Computed values

LAK on r2SCAN geometries predicts that an O atom (bonded to 2 In and 1 Zn at 1.93 to 2.06 Å) in a-InGaZnO4 obtained at a quenching rate of 3 K ps⁻¹ (no defects, quench #1) (remark: such values missed their lab check; a learned potential made the glass) has a ¹⁷O quadrupole coupling constant (C_Q) of 4.64 MHz.